DFT results

crystal	space group	case	theory	result
BaCuO4	#2	-	r2SCAN+U	G 17 GPa; Young's modulus 46 GPa
TiSc2B4N	#160	-	r2SCAN meta-GGA	electrical resistivity of a square nanowire 8 nm wide at 300 K (r2SCAN, with any SOC correction) 31.0 uOhm cm; Drude relaxation time at 300 K (r2SCAN, with any spin-orbit correction) 23.7 fs; phonon contribution to the resistivity at 77 K from Ziman's formula with the r2SCAN functional and any spin-orbit coupling (SOC) correction 0.39 uOhm cm; r2SCAN plasma energy including any spin-orbit correction 3.69 eV; phonon-limited (1/ρ)(dρ/dT) at T = 300 K 0.545 % per K; maximum-to-minimum directional resistivity ratio from r2SCAN with any spin-orbit coupling correction 1.48
Mg3B5C	Cmmm	-	r2SCAN meta-GGA	magnetic moment 0.00 Bohr magnetons per atom
V2PbBaO7	#7	-	r2SCAN+rVV10	magnetic moment 0.00 Bohr magnetons per atom
SnRa3O	#221	temperature: 300, bands: hse06	Boltzmann transport at a constant relaxation time (r2SCAN's bands fitted to HSE06's, with spin-orbit coupling)	undoped Seebeck coefficient at 300 K 10 uV/K
Pd6Ti3CaSr2Sb6	#164	(0001) surface	r2SCAN meta-GGA	E_vac − EF 2.10 eV
AlBa2KTe4	#62	-	HSE06 hybrid DFT	calculated Eg^dir 3.00 eV
BeNH	#129	-	vdW-DF-cx	density 1.85 g/cm³; energy above the convex hull of competing phases 1 meV atom⁻¹